1. zirconium silicate in I41/amd, P_Si center, charge -1: r²SCAN (remark: such values missed their lab check; the frozen core may make Si's shifts 10 to 20% too large) initial-state Si 2p core-level binding energy shift relative to the pristine crystal for an atom 2.9 Å from the defect center -0.21 eV
2. silicon, In_Si-Bi_Si pair, charge 0: r²SCAN (remark: such values missed their lab check; one k-point can split like atoms by about 0.3 eV; the frozen core may make Si's shifts 10 to 20% too large) initial-state contribution to the Si 2p XPS binding-energy shift from the pristine crystal, averaged over 3 atoms 3.1 Å from the defect centre -0.42 eV, initial-state contribution to the Si 2p XPS binding-energy shift from the pristine crystal, averaged over 3 atoms 3.3 Å from the defect centre 0.22 eV, initial-state contribution to the Si 2p XPS binding-energy shift from the pristine crystal, averaged over 5 atoms 4.1 Å from the defect centre 0.07 eV, initial-state contribution to the Si 2p XPS binding-energy shift from the pristine crystal, averaged over 3 atoms 4.8 Å from the defect centre -0.08 eV, initial-state contribution to the Si 2p XPS binding-energy shift from the pristine crystal, averaged over 2 atoms 5.8 Å from the defect centre 0.10 eV
3. 4H-silicon carbide, Sc_Si-F_C pair, 4H polytype, charge +2, on the C site with 4 Si at 1.88 to 1.90 Å and the Si site with 4 C at 1.88 to 1.89 Å: r²SCAN (remark: such values missed their lab check) initial-state Si 2p core-level binding energy shift relative to the pristine crystal for an atom 2.4 Å from the defect center 1.87 eV, initial-state C 1s core-level binding energy shift relative to the pristine crystal for an atom 2.6 Å from the defect center -0.09 eV, initial-state C 1s core-level binding energy shift relative to the pristine crystal for an atom 2.7 Å from the defect center -0.13 eV, initial-state Si 2p core-level binding-energy shift relative to the perfect crystal (single atom 2.7 Å from the defect center, lower value of the 2 inequivalent sites at that distance) 1.76 eV, initial-state Si 2p core-level shift (CLS, binding-energy scale) from pristine bulk for one atom in the shell 2.7 Å from the defect center, higher in value of the shell's 2 site classes 1.82 eV, initial-state C 1s core-level binding energy shift relative to the pristine crystal for an atom 2.8 Å from the defect center -0.17 eV